| Crystal | Symmetry | Case | Functional | Remark | Result |
|---|---|---|---|---|---|
| aqueous-phase ligand substitution step [Pd(H2O)4]²⁺ + C6H5N3 ⇄ [Pd(C6H5N3)(H2O)3]²⁺ + H2O | - | ligand, in any protonation state: benzotriazole | ωB97M-V/SMD//B3LYP-D4 with no outer waters | this method missed its lab check; the method's mean absolute error on like measurements is 8.1 log units | log10 of the stability constant at 25 °C 8.2; standard Gibbs energy of reaction (ΔrG°) at 25 °C -46.9 kJ mol⁻¹ |
| neutral Cs atom interacting with a neutral Re atom in vacuum | - | lowest-energy electronic solution found, vs. two non-interacting atoms | scalar-relativistic MP2 | not checked against measurements; lacks spin-orbit coupling, which matters here; less sure, as one determinant describes the pair poorly | interatomic potential at 2 Å 5.059 eV; interatomic potential at 2.2 Å 2.629 eV; interatomic potential at 2.8 Å 0.614 eV; interatomic potential at 3 Å 0.594 eV |
| Cu | Fm-3m | solute Si on the (100) surface, unreconstructed, with the step along [011], on the vicinal (9 -1 1) surface with terraces 11.4 Å wide, one Si per 7.6 Å of step | r2SCAN+rVV10 on rescaled PBEsol geometries | not checked against measurements | energetic preference for the best step site over the best terrace site (positive for accumulation at steps) 0.15 eV; change in step energy per unit length on moving Si from the terrace to the step -20 meV/Å; log10 of the step-to-terrace site occupancy ratio (most stable site of each, dilute Boltzmann estimate at 25 °C) 2.6; log10 of the step-to-terrace site occupancy ratio (most stable site of each, dilute Boltzmann estimate at 200 °C) 1.6; log10 of the step-to-terrace site occupancy ratio (most stable site of each, dilute Boltzmann estimate at 400 °C) 1.1 |
| CoSi2(111) (bare, Si-Co-Si termination) | - | C atom (bonded to 3 H and N; one of 4 alike) of intact adsorbed Hf(NEtMe)4, adsorbate coverage of 0.91 per nm² | PBEsol ΔSCF on r2SCAN+rVV10 geometries | its lab check passed, but had no case like this | EB(C 1s) (EF = 0, calibrated to one experimental line) 285.37 eV |
| amorphous InGaZnO4 | - | O atom (neighbours Ga at 1.88 Å (which has 4 O), Zn at 1.96 Å (4 O), In at 2.11 Å (5 O), In at 2.19 Å (5 O); 3.05 Å from the defect) at an O vacancy holding one H (charge +1; as H on metal; the missing O was bonded to 1 In, 1 Ga and 1 Zn; nearest metals Zn at 1.9 Å, Ga at 2.0 Å, In at 2.2 Å, Ga at 2.6 Å and Ga at 2.9 Å) | r2SCAN ΔSCF | not checked against measurements; a learned potential made the glass; without the cell's charged background, about 0.2 eV higher per unit of positive charge | O 1s core-level binding energy shift relative to the O average in the defect-free film 0.01 eV |
| gas-phase negative ion formation via e⁻ + RhCl2Br → RhClBr + Cl⁻ | - | - | PBE0-D3(BJ)//ωB97X-D3(BJ) | not checked against measurements; a ground state's spin is unsure | thermochemical threshold at 0 K -1.44 eV |
| hydroxylated m-HfO2(-111) with terminal and bridging OH coverages of 2.3 and 2.3 nm⁻², respectively | - | etch step *Hf + *OH + HCl(g) → *Hf-Cl + H2O(g) (HCl turning OH into H2O), surface area of 1.31 nm² per cell | HSE06-D3(BJ)//r2SCAN+rVV10 | not checked against measurements; a better way to the gas may need less; other bonds change too | E_des of the gaseous product 2.95 eV |
| Si2N2O | Cmc21 | interstitial H, in its lowest form at each charge | HSE06 | not checked against measurements | Ω_rel for q = -1 with EF at the valence-band maximum 4.9 Å³; relaxation volume (charge state -1, electron reservoir at the CBM) -4.4 Å³; linear strain dependence of the formation energy under in-plane biaxial tension on (001), defect charge -1, Fermi level pinned at the valence band edge -99 meV/%; ∂E_form/∂ε for [100] uniaxial loading with free lateral relaxation, tensile strain positive, charge -1, Fermi energy at the VBM -80 meV/% |
| O vacancy in amorphous In–Zn–O with a cation ratio In:Zn of 5:1 | - | mean across O sites with 3 In in the first coordination shell | r2SCAN | a learned potential made the glass; not checked against measurements | ΔE_site relative to the average oxygen site (charge +2) -0.05 eV |
| Ag | Fm-3m | free-standing 2.37 nm thick (111) film, 10 atomic layers, 300 K, current along [1-21] | RPBE on rescaled r2SCAN geometries | not checked against measurements | width-normalised Sharvin conductance GSh/W 25.5 G₀/nm; area-specific ballistic conductance G_bal/A 0.812 ×10¹⁵ S/m²; ballistic G/A as a fraction of the bulk value 0.978; relative conductivity σ/σ_bulk (constant-τ approximation, same τ for both) 0.962 |
| Si–C bond-breaking reaction between H2O and the organosilicate low-k model compound Si(OSiH3)3-CH3 in the aqueous phase | - | associative reaction in pure water with 3 more waters included explicitly | LC-ωPBE-D3(BJ)/SMD//B3LYP-D4 | this method missed its lab check; a structure keeps a stray imaginary mode | ΔG(INT) vs. separated reactants (adduct, 25 °C) 100.1 kJ mol⁻¹ |
| amorphous SiO2 surface bearing 4.1 OH groups per nm² | - | AlCl3 adsorbed on a full inhibitor layer of (dimethylamino)trimethylsilane (bound by SiMe3(NMe2) + H* → SiC3H9* + C2H7N; 2.8 per nm²), A = 1.45 nm² per cell | r2SCAN+rVV10 | not checked against measurements; one patch of a glass that a learned potential made; the slab has a lower form | energy of molecular adsorption, with negative values meaning bound -0.84 eV |
| Ni5 cluster adsorbed on monolayer MoS2 | - | most stable flat-lying geometry | r2SCAN+rVV10 | - | minimum Ni-Ni interatomic distance in the cluster 2.99 angstrom; minimum distance to surface S atoms 2.06 angstrom; net Bader charge of the cluster 1.71 e; Hirshfeld net spin population N↑ − N↓ of the cluster 0.0 μB; cluster–support adhesion energy, E_adh (gas-phase cluster fixed in the adsorbed geometry as reference, positive for binding) 11.64 eV |
| gaseous MoHF4 | - | name: tetrafluorohydridomolybdenum | ωB97X-D3(BJ) | - | lowest Hirshfeld spin population among the fluorine atoms 0.00; maximum Hirshfeld atomic spin population for F 0.10 |
| hcp Ru(0001) / C54 TiSi2(001) junction | - | listed from the bottom up, matched at 3:1 surface cells, strained by up to 1%, close-packed rows parallel, with a the shortest axis and c the longest | LAK + Landauer transport | the same calculation in r2SCAN missed its lab check on sharp joins of pure metals; an idealized interface | area-normalized resistance 1.67 fΩ m²; ⟨R⟩ for electrons impinging from the bottom Ru lead 79.5 %; ⟨R⟩ from the top TiSi2 side 35.9 %; Landauer–Büttiker conductance per unit area 0.3451 ×10¹⁵ S/m² |
| amorphous In-Ga-Zn oxide (In:Ga:Zn = 2:1:1) | - | O atom (bonded to 2 In and 1 Ga; 3.44 Å from the defect) at an O vacancy holding one H (charge +1; as H on metal; the missing O was bonded to 3 In and 1 Ga; nearest metals In at 2.0 Å, Ga at 2.0 Å, In at 2.7 Å, In at 3.3 Å and Ga at 3.6 Å) | r2SCAN | not checked against measurements; a learned potential made the glass; without the cell's charged background, about 0.2 eV higher per unit of positive charge; with the core hole its sign may differ | initial-state O 1s core-level binding energy shift relative to the O average in the defect-free film 0.01 eV; initial-state O 1s core-level binding energy shift relative to the same atom in the defect-free structure 0.09 eV |
| gaseous TaCl5(CO) | - | name: carbonylpentachlorotantalum | ωB97M-V without VV10//ωB97X-D3(BJ) | not checked against measurements | electronic contribution to the mean static polarizability 19.5 Å³ |
| bare Rh(111) | - | As atom (bonded to 3 Rh of the surface) of reacted AsH3 (split into As (on Rh) and 3 × H (on Rh)), coverage 1.01 per nm² | r2SCAN+rVV10 | other products may be lower | length of the As-Rh bond to the substrate 2.36 angstrom; Δz above the uppermost heavy atom of the adsorbate-free surface 1.9 angstrom |
| gas-phase reaction CrO2 → CrO + O | - | - | ωB97M(2)//PBE0-D3(BJ) | not checked against measurements | BDE at 298 K 562.5 kJ mol⁻¹ |
| gas-phase ligand exchange Ru(EtCp)2 + Al(CH3)3 → Ru(EtCp)(CH3) + Al(EtCp)(CH3)2 | - | - | ωB97M-V//ωB97X-D3(BJ) | not checked against measurements | TS enthalpy at 298 K relative to separated reactants (singlet pathway, step 2 of 2) 201.3 kJ mol⁻¹ |
| hydrogenated amorphous silicon carbonitride (SiCN:H) with 21% H (modelled as Si46N32C26H28) | - | reaction Si-H + HF → Si-F + H2 of one molecule with one Si-H bond, at one 1.48 Å bond picked for a low product, with the attacked Si bonded to 1 H and 3 N, and the leaving H to 1 Si | r2SCAN+rVV10 | the glass is a bond-switching model; this glass's gap and easiest reactions may be those of defects | ZPVE contribution to the reactant-complex energy (w.r.t. the infinitely separated molecule and glass) 0.06 eV; zero-point energy (ZPE) contribution to the transition state energy, referenced to the isolated molecule and the empty glass -0.02 eV; vibrational zero-point term in the reaction energy (starting from the free molecule and the gas-free glass, ending with the by-product as free gas) -0.14 eV |
| otherwise clean Si(001)-2×1 with rebonded SB steps | - | reaction CH3* + H* → CH4(g) (recombinative desorption) at two neighbouring rebonded atoms at a step's foot (Si-CH3 and Ge-H), 4.73 nm² cell | r2SCAN+rVV10 | its electronic state is in doubt; the steps were kept buckled, though a level form with spins is lower in some methods | TS distance between the C and H atoms that become bonded 1.37 angstrom; TS bond length of the Si–C bond that is cleaved 2.12 angstrom; TS bond length of the Ge–H bond that is cleaved 1.97 angstrom; lower limit of the transition-state imaginary frequency 1216 1/cm |
| gaseous Fe(C2Me2)(CO)3⁺ | - | quartet, cation of: (2-butyne)tricarbonyliron | PBE0-D3(BJ)//ωB97X-D3(BJ) | a ground state's spin is unsure | Eel(doublet) − Eel(quartet) 0.16 eV |
| a-Si3N4 with 4.3 NH2/nm² and 4.3 NH/nm² | - | Mo atom (bonded to 4 N, and to N of the surface) of intact adsorbed Mo(NMe2)4, adsorbate coverage of 0.86 per nm² | r2SCAN ΔSCF on r2SCAN+rVV10 geometries | its lab check passed, but had no case like this; one small patch, and a learned potential made the glass; the surface is metastable, as it has a lower form; partly dissociated, with a bond stretched by over 18%; its calibration, in a metal, may not carry over; a bond of the surface opens; less sure for a transition metal in a compound | BE(Mo 3d5/2) relative to E_vac of the surface prior to adsorption (single-line experimental calibration) 233.55 eV |
| the gas-phase reaction GeH3I → GeH2 + HI | - | - | transition-state theory on CCSD(T)//PBE0-D3(BJ) | not checked against measurements; the saddle lies below the separated products | log10 of the HPL rate constant k∞ in s⁻¹ at 200 °C -8.1; log10 of the HPL rate constant k∞ in s⁻¹ at 300 °C -4.1; log10 of the HPL rate constant k∞ in s⁻¹ at 400 °C -1.3 |
| uncovered (0001) face of ruthenium | - | Cl atom (bonded to Ti, and to 2 Ru of the surface; one of 2 alike) of intact adsorbed TiCl4, adsorbate coverage of 0.99 per nm² | PBEsol ΔSCF on r2SCAN+rVV10 geometries | its lab check passed, but had no case like this | EB(Cl 2p3/2) (EF = 0, calibrated to one experimental line) 199.00 eV |
| reaction AlH(N(CH3)2)* → AlH* + N(CH3)2* on Al-terminated γ-TiAl(110) | - | - | rev-vdW-DF2 | - | dTS(Al-N), breaking bond 3.31 angstrom; rigid-slab imaginary frequency at the first-order saddle point, given as a positive number 67 1/cm; q_Bader(ads) at the TS -0.95 e; ZPE correction to Ea,fwd -0.04 eV |
| gas-phase reaction CoCp(CO)(PH3) → CoCp(PH3) + CO | - | - | a collision-limit estimate on ωB97M-V//PBE0-D3(BJ) | not checked against measurements; unsure, as CCSD(T) disagrees | upper bound on log10(k∞/s⁻¹) at 200 °C 7.4; upper bound on log10(k∞/s⁻¹) at 300 °C 9.4; upper bound on log10(k∞/s⁻¹) at 400 °C 10.7 |
| Ti-terminated C49 TiSi2(010) / 8 F atoms per nm² / Si2-terminated C49 TiSi2(010) junction | - | lower layer first, close-packed rows parallel | r2SCAN + Landauer transport | this method missed its lab check on sharp joins of pure metals; an idealized interface | area-normalized resistance 16.0 fΩ m²; average probability of electron reflection 77.4 %; Landauer–Büttiker conductance per unit area 0.04847 ×10¹⁵ S/m² |
| the gas-phase dissociative electron attachment e⁻ + LaH → La⁻ + H | - | - | ωB97M-V//ωB97X-D3(BJ) | not checked against measurements; spin-contaminated; an atom's spin-orbit lowering may be too small | thermochemical threshold at 0 K 2.48 eV |
| initially bare MgO(100), after replacing 2.8 O per nm² by 2 Cl each | - | 1.41 nm² cell | rev-vdW-DF2//r2SCAN+rVV10 | a rebuilt layer, which a real surface needn't reach | E_vac(modified) − E_vac(unmodified), each relative to the potential deep in the slab 2.23 eV |
| V_N near the Al2O3/GaN(0001) interface | - | 3.5 Å inside GaN from its N-polar (000-1) interface with Al2O3 (interface 2), bonded to 4 Ga | HSE06 | one site in one model; not converged with the cell's size; this method missed its lab check | Fermi level position above the GaN VBM where the stable charge state changes between +3 and +1 0.66 eV; distance below the GaN CBM of the Fermi level at which charge states +3 and +1 have equal formation energy 2.55 eV; thermodynamic charge-state transition energy (+3/+1) measured from the valence band top of amorphous Al2O3 2.14 eV; depth of the (+3/+1) defect level below the conduction band edge of amorphous Al2O3 3.30 eV |